Simulation summary

When YBi2O4Cl (space group P4/mmm) is calculated with r2SCAN, the density is 7.51 g/cm³, the energy above competing phases is -77 meV/atom and the cohesive energy is 4.88 eV/atom. We ran r2SCAN+rVV10 on the (001) surface of Sc2NiSi (space group Amm2) (no spin) and found that its surface energy is 1.26 J/m2. When ordered Cd0.5Zn0.5SiP2 (space group I-4) is calculated with r2SCAN, the bulk modulus is 88 GPa. We ran r2SCAN on the (100) face of tetragonal erbium(III) phosphate (remark: 4f levels left out) and found that its ionization potential is 7.63 eV. We ran HSE06+D3 on MgAg2SiS4 (space group I-42m) and found that its formation energy is -0.75 eV/atom. When the (0001) face of GdLaO2 (space group R-3m) (slab: large) is calculated with the study of adsorption in HSE06 (starting from r2SCAN's structures), the adsorption energy of CO by HSE06 is -2.45 eV. We ran PBEsol on PtHf44B90 (space group Cmmm) and found that its formation energy is -1.04 eV/atom. We ran r2SCAN on Os2NiU (space group Fm-3m) and found that its formation energy is 0.30 eV/atom. We ran HSE06 on ZnAg2SiS4 (space group Pmn21) and found that its energy of the cheapest swap of two unlike atoms is 0.47 eV. We ran r2SCAN on Sc5Pt3 (space group P63/mcm) and found that its density is 8.66 g/cm³, its energy above competing phases is 29 meV/atom, its cohesive energy is 5.73 eV/atom and its states at Fermi level is 0.91 per eV per atom. When the (010) face of HgAg2SiSe4 (space group Pc) is calculated with r2SCAN+rVV10, the surface energy is 0.24 J/m2. When NbSc3Zn4Ag8F28 (space group P1) is calculated with r2SCAN, the bulk modulus is 50 GPa.